Computed values

| Compound | Symmetry | System | Functional | Remark | Result |
|---|---|---|---|---|---|
| Ca2Sb2O7 | Imma | self-trapped electron | DFT-r2SCAN | no self-trapped carrier was found | energy gain upon self-trapping 0.00 eV |
| rhombohedral Zr3TaS8 | R-3m, rhombohedral | - | r²SCAN+rVV10 | - | layer thickness between outermost atomic planes 2.98 Å; monolayer strain on release from the crystal 0.0 %; bulk interlayer spacing 5.97 Å; shortest interatomic distance between layers 3.62 Å |
| orthorhombic BaMgO2 | Cmcm, orthorhombic | Li-for-Mg substitution (LiMg) | r²SCAN with HSE06 band edges | further charges may be stable | free-to-bound emission linewidth at 300 K (electron capture in charge state 0) 0.56 eV |
| tetragonal Ca2TiO4 | I4/mmm, tetragonal | (001) face, top layer O, then Ca, from the bulk band edges | DFT-HSE06 | - | ionization potential 5.21 eV |
| orthorhombic Ca3Ir3Zn | Cmcm, orthorhombic | (010) face, top layer 2 Ca, then Ir | DFT-r2SCAN | - | specific surface energy 0.89 J m⁻² |
| Ba2Hf3O8 | C2/m | O vacancy, site 8j at 0.09 0.22 0.89, in the growth that favours it most | r²SCAN with HSE06 band edges | - | E_form (EF at midgap) -0.80 eV |
| NaCl-type dysprosium monoselenide | - | (111) face, top layer half a layer of Se, then Dy | DFT-r2SCAN | - | specific surface energy 1.00 J m⁻² |
| inverse trirutile Cr2WO6 | P42/mnm | (110) surface, ending in O (out of 3 O) over 2 O (out of 3 O) and Cr4W2O6 | r²SCAN+U | - | surface relaxation Δz of the outer O atoms (relative to the slab center, outward positive) 0.03 Å |
| Ga3AlP4 | I-42m | (110) surface, ending in GaAlP2 over Ga2P2, from the bulk band edges | DFT-r2SCAN | - | electron affinity χ 3.71 eV |
| hexagonal Sr4Ta2O9 | P6_3/m, hexagonal | Sr interstitial (Sr_{i}), optimal growth conditions for forming the defect | r²SCAN with HSE06 band edges | further charges may be stable | E_form (EF at midgap) -0.33 eV |
| trigonal LiInMo3O8 | P3m1, trigonal | Nb-for-Mo substitution (NbMo) | r²SCAN with HSE06 band edges | - | (+/0) donor level above the valence band 0.91 eV; (+/0) donor level below the conduction band 1.78 eV; (0/-) acceptor level above the valence band 1.58 eV; (0/-) acceptor level below the conduction band 1.11 eV |
| triclinic CsCa(N3)3·H2O | P-1, triclinic | F-for-O substitution (FO) | DFT-HSE06 | - | (+/-) transition level above the valence band 2.49 eV; (+/-) transition level below the conduction band 2.92 eV |